Q: What does optB88-vdW give for InGaAl3P5 (space group No. 44) (remark: doubtful)?
A: The CBM effective mass is 0.27 m_0.

Q: What does r²SCAN give for LaGaAl2O6 (space group No. 2)?
A: The CBM effective mass is 0.45 m_0.

Task: estimate the TM result for BaSrNi2O6 (space group No. 187).
Answer: CBM effective mass 1.37 m_0

Q: What does MS-PBEl give for BeZn4Se3Te2 (space group No. 44)?
A: The CBM effective mass is 0.13 m_0.

Q: What does PBEsol give for Zn5HgSe4Te2 (space group No. 157)?
A: The CBM effective mass is 0.06 m_0.

Q: What does PBEsol give for La2YAlO6 (space group P21/c) (remark: doubtful)?
A: The CBM effective mass is 2.06 m_0.

Q: What does r2SCAN+rVV10 give for Cs3F2Cl (space group P-3m1)?
A: The CBM effective mass is 0.42 m_0.

Q: What does rev-vdW-DF2 give for Al4TeSeS2 (space group Cm)?
A: The CBM effective mass is 0.43 m_0.